ZrTaF$_{6}$ (space group I4/mmm); PBEsol; density: 4.548 g/cm³; mean distance to the nearest neighbour: 2.043 Å; lattice constant a: 5.842 Å; lattice constant c: 8.264 Å; mean distance from the Ta site to its 6 nearest neighbours: 2.036 Å
ScPb$_{2}$TaO$_{6}$ (space group Amm2); PBE; volume: 14.2 Å³/atom
MgCoO$_{2}$ (space group R-3m), at 2 GPa; r²SCAN; magnetic moment: 0.75 μB/atom
CoNiGe$_{2}$ (space group Pmc2$_{1}$), +2% biaxial strain in the (100) plane; r²SCAN; volume: 13.2 Å³/atom
MnFe2Ge (space group R-3m), -1.5% biaxial strain in the (0001) plane; PBE (remark: doubtful); lattice constant a: 3.967 Å; lattice constant c: 9.977 Å; density: 8.768 g/cm³; mean distance to the nearest neighbour: 2.431 Å; shortest distance from Fe to its first shell of neighbours: 2.426 Å; longest distance from Fe to its first shell of neighbours: 2.868 Å
Ba$_{3}$Ru$_{2}$O$_{7}$ (space group I4/mmm); optB88-vdW; density of states within about 0.4 eV of the Fermi level: 0.462 states/eV per atom; spin polarisation near the Fermi level: -22.04 %; largest spin moment on one atom: 1.335 μB
molybdic oxide-II (space group P2$_{1}$/m), -0.5% uniaxial strain along [010]; LDA; calculated band gap: 1.32 eV [measured: unstrained MoO3 (Pnma): band gap 2.9 eV]
TiTe$_{2}$ (titanium ditelluride), 2D sheet; PBE; work function: 4.82 eV